r2SCAN predicts that Mg2ZrPt3 (P4/mmm, No. 123) has a mean Bader basin volume V_Bader of Mg of 5.1 Å3, a mean Bader basin volume V_Bader of Zr of 13.0 Å3 and a mean Bader basin volume V_Bader of Pt of 25.0 Å3.
r²SCAN+rVV10 gives C12H14N2O3S (P-1, No. 2) a mean Bader basin volume V_Bader of C of 9.0 Å3, a mean Bader basin volume V_Bader of H of 5.6 Å3, a mean Bader basin volume V_Bader of O of 16.2 Å3, a mean Bader basin volume V_Bader of N of 12.8 Å3 and a mean Bader basin volume V_Bader of S of 31.0 Å3.
r²SCAN+U gives Na2Ni(SeO3)2 (P-3, No. 147) a mean Bader basin volume V_Bader of Na of 9.2 Å3, a mean Bader basin volume V_Bader of Ni of 9.3 Å3, a mean Bader basin volume V_Bader of Se of 12.6 Å3 and a mean Bader basin volume V_Bader of O of 15.6 Å3.
r2SCAN predicts that Mg4Au3Ge (P4/mmm, No. 123) has a mean Bader basin volume V_Bader of Mg of 5.9 Å3, a mean Bader basin volume V_Bader of Au of 29.7 Å3 and a mean Bader basin volume V_Bader of Ge of 30.5 Å3.